First-principles data

r2SCAN+rVV10 gives a single Ni atom adsorbed on Si(111) with a monolayer of H (one atop each top-layer Si atom) (remark: this method missed its lab check on metal adatoms; the adatom is metastable, as it's lower once it enters or rearranges the surface; it lies within the top layers, so is no ordinary adatom) an adatom adsorption energy, E_ads = E(slab+atom) − E(slab) − E(atom) of -3.969 eV.
DFT-r2SCAN predicts that GaAs (gallium(III) arsenide) [F4̄3m, #216] (stretched along [100], otherwise unconstrained) has a lowest vibrational frequency of a small supercell strained 27.5% in tension (rigid translations removed, imaginary shown as negative) of 1.61 THz.
DFT-r2SCAN gives near-interfacial V_O defect containing 2 added H atoms, m-HfO₂(001) on a-SiO₂ (1.5 Å from interface 1 in m-HfO₂) (remark: one site in one model; not checked against measurements) a binding energy (positive if bound) relative to 2 free H atoms (Fermi level at the CBM of monoclinic HfO2) of 6.46 eV.
ωB97M-V//PBE0-D3(BJ) predicts that gaseous Ga(guan) (guan: N,N'-diisopropyl-2-dimethylamidoguanidinato) has a ground-state multiplicity of 1.
RPBE on r2SCAN+rVV10 geometries gives Ti adatom on free-standing single-layer 1T-PtSe₂ with a V_Pt monovacancy (remark: not checked against measurements; may not be converged; the atom pulls one of the sheet's from its place; from below, a trap on the path costs more to leave) a ΔE‡ for downward passage through the sheet, relative to the landing site on the upper face of 4.81 eV and an E_b(bottom→top) through the sheet, referenced to the landing site of 0.21 eV.
r2SCAN+rVV10 gives dicarbonyl(methylcyclopentadienyl)(nitrosyl)molybdenum adsorbed on a full inhibitor layer of acetylacetone (enol) (bound by Hacac → C5H7O2* + ½ H2; 2.7 per nm²) on bare W(110) slab (1.48 nm² periodic slab model) (remark: not checked against measurements) a non-dissociative adsorption energy (negative if bound) of -0.62 eV.
r2SCAN ΔSCF on r2SCAN+rVV10 geometries gives a C atom (in C4H8O; bonded to 3 H and C) of reacted butanal (turned into C5H11O (with CH3 from the slab, on Si)) on amorphous SiO₂ with 4.1 Si-CH₃ groups/nm² (surface coverage 0.69 nm⁻²) (remark: its lab check passed, but had no case like this; one small patch, and a learned potential made the glass; other products may be lower) a C 1s binding energy (referenced to the vacuum level of the adsorbate-free surface, calibrated to one measured line) of 289.73 eV.
TASK on r2SCAN+rVV10 geometries gives a shorted capacitor of tetragonal (P4mm) PbTiO3 (001) between SrO-ended SrRuO3(001) electrodes (9 cation planes thick, ending in TiO2, cubic perovskite SrRuO3 strained to fit the film, abrupt single-domain model, polarity named as it started) (remark: the same calculation in HSE06 missed its lab check; the film is so thin that its interfaces distort its middle; the film lost most of its polarization as it relaxed; sensitive to spin) an n-type SBH (polarization away from the interface) of 0.92 eV, an n-type Schottky barrier with polarisation pointing towards the interface of 0.88 eV, a φ_Bp at the interface where P points from the electrode into the film of 1.41 eV and an E_F − E_V at the interface that the polarisation points towards of 1.45 eV.